Simulation summary

- H–Si bond scission in adsorbed SiH to give adatoms on bromine-precovered Mo(110) (6.2 Br atoms/nm²), 1.12 nm² cell: optB88-vdW//rev-vdW-DF2 (remark: not checked against measurements) ΔE of reaction with adsorbates at infinite separation -0.07 eV
- dissociation of adsorbed H<sub>2</sub> into 2 adsorbed H atoms on Ru(10-15): rev-vdW-DF2 (remark: not checked against measurements) ΔE of reaction with adsorbates at infinite separation -0.68 eV
- the reaction RhCl(CO)2* + B* → Rh(CO)2* + BCl* on Rh(111): optB88-vdW//rev-vdW-DF2 (remark: this method puts whole depositions too far uphill) ΔE of reaction with adsorbates at infinite separation -0.46 eV
- OH-terminated amorphous SiO<sub>2</sub> (4.1 OH nm⁻²), reaction O-[C8H11O2Si]* + MoCl5 → O-MoCl4* + [C8H11O2Si]Cl at a full inhibitor layer of trimethoxy(phenyl)silane (bound by SiPh(OMe)3 + H* → SiC8H11O2* + CH4O; 2.1 per nm²), 1.45 nm² cell: optB88-vdW//r2SCAN+rVV10 (remark: not checked against measurements; one patch of a glass that a learned potential made; the slab has a lower form) energy change of reaction from isolated reactants to adsorbed products -0.51 eV, reaction energy to the fully separated products, referenced to the separated reactants 0.54 eV